Simulation summary

dissociation of adsorbed Rh(acac)(CO)2 into adsorbed Rh(acac)(CO) and CO on Rh(211) holding 5.6 Al adatoms per nm² (1.78 nm² cell, acac: acetylacetonate) was studied in rev-vdW-DF2, where its r(Rh···C) of the scissile bond in the transition structure equals 2.36 Å, its imaginary frequency of the transition state (magnitude, rigid slab) equals 62 cm-1, its net QTAIM charge on the adsorbate in the transition state equals -2.29 e and its change in forward activation energy on including zero-point energy equals -0.04 eV.